Calculated properties

Formula	Space group	Method	Result
crystal of ZnTe with arsenic doping of 10^20.47 per cm³, thermally annealed at 450 °C following 1000 °C growth at anion share 0.22 under hydrogen at 10^0 bar	-	r²SCAN	log10 of the free hole concentration p in cm⁻³ 20.47; log10 of the solubility limit in cm⁻³ 20.49; supersaturation (μ − μ_sat) -0.0111 eV
sodium tin sulfide Na4SnS4	P-421c	DFT (r2SCAN)	V/N 23.7 Å^3/atom